* oxygen vacancy defect in a monoclinic-phase HfO2(010) capacitor with top and bottom TiN(001) electrodes and 3.7 more oxygen atoms per nm², in monoclinic HfO2, 4.3 Å from the outermost electrode layer at interface 2, site with 4 Hf nearest neighbours, areal density 9.4×10¹³ cm⁻²: LAK (remark: one site in one model) Bader electron transfer from the defect to the electrode 1.03